Computed values

Q: What does AMSET (r2SCAN's bands fitted to HSE06's, with spin-orbit coupling) give for defect chalcopyrite Ga2ZnTe4 (temperature: 300, bands: hse06, carriers: holes, doping: 19)?
A: The POP share of the total hole scattering rate at 300 K (pure crystal) is 81 %, the hole POP scattering rate at 300 K (undoped crystal) is 36.4 per ps and the thermoelectric power from AMSET for 10¹⁹ holes/cm³ at 300 K is 282 μV K⁻¹.

Task: estimate the AMSET without the carriers' screening of phonons (r2SCAN's bands fitted to HSE06's, with spin-orbit coupling) result for In3AsTe3 (space group R3m) (temperature: 300, bands: hse06, carriers: holes, doping: 19).
Answer: POP share of the total hole scattering rate at 300 K (pure crystal) 75 %, hole POP scattering rate at 300 K (undoped crystal) 53.4 per ps and thermoelectric power from AMSET for 10¹⁹ holes/cm³ at 300 K 352 μV K⁻¹

Task: estimate the AMSET (r2SCAN's bands fitted to HSE06's, with spin-orbit coupling) result for SnIn2K2O6 (space group C2/m).
Answer: POP share of the total hole scattering rate at 300 K (pure crystal) 90 %

Q: What does AMSET (r2SCAN's bands fitted to HSE06's, with spin-orbit coupling) give for Be4ZnSe5 (space group R3m) (temperature: 300, bands: hse06, carriers: holes, doping: 19)?
A: The POP share of the total hole scattering rate at 300 K (pure crystal) is 75 % and the hole POP scattering rate at 300 K (undoped crystal) is 18.7 per ps.

Q: What does r2SCAN meta-GGA give for Sm2O2S (space group P-3m1) (temperature: 300, carriers: holes, doping: 19)?
A: The POP share of the total hole scattering rate at 300 K (pure crystal) is 76 % and the hole deformation potential Ξh is 3.6 eV.

Q: What does AMSET (r2SCAN's bands fitted to HSE06's, with spin-orbit coupling) give for NaScS2 (space group P63/mmc) (temperature: 300, bands: hse06, carriers: holes, doping: 19)?
A: The POP share of the total hole scattering rate at 300 K (pure crystal) is 94 %, the hole POP scattering rate at 300 K (undoped crystal) is 79.3 per ps, the AMSET-predicted p-type electrical conductivity at a carrier density of 10¹⁹ cm⁻³ and T = 300 K is 56 S/cm and the thermoelectric power from AMSET for 10¹⁹ holes/cm³ at 300 K is 288 μV K⁻¹.

Task: estimate the r2SCAN meta-GGA result for SnS2 (space group Pc) (temperature: 300, carriers: holes, doping: 19).
Answer: POP share of the total hole scattering rate at 300 K (pure crystal) 77 %, hole deformation potential Ξh 2.0 eV and electronic dielectric constant supplied to AMSET 6.7

Task: estimate the AMSET (r2SCAN's bands fitted to HSE06's, with spin-orbit coupling) result for LiI (space group P4/nmm) (temperature: 300, bands: hse06, carriers: holes, doping: 19).
Answer: POP share of the total hole scattering rate at 300 K (pure crystal) 96 %, hole POP scattering rate at 300 K (undoped crystal) 105.0 per ps, AMSET-predicted p-type electrical conductivity at a carrier density of 10¹⁹ cm⁻³ and T = 300 K 27 S/cm and thermoelectric power from AMSET for 10¹⁹ holes/cm³ at 300 K 241 μV K⁻¹

Q: What does AMSET (r2SCAN's bands fitted to HSE06's, with spin-orbit coupling) give for AgBI4 (space group I-4) (temperature: 300, bands: hse06, carriers: holes, doping: 19)?
A: The POP share of the total hole scattering rate at 300 K (pure crystal) is 92 %, the hole POP scattering rate at 300 K (undoped crystal) is 150.4 per ps and the thermoelectric power from AMSET for 10¹⁹ holes/cm³ at 300 K is 309 μV K⁻¹.

Q: What does r2SCAN meta-GGA give for Lu2O2S (space group P-3m1) (temperature: 300, carriers: holes, doping: 19)?
A: The POP share of the total hole scattering rate at 300 K (pure crystal) is 82 %, the hole deformation potential Ξh is 3.7 eV, the electronic dielectric constant supplied to AMSET is 4.9, the static relative permittivity supplied to AMSET is 13.7, the effective polar phonon energy is 54 meV and the input longitudinal modulus for the AMSET calculation is 235 GPa.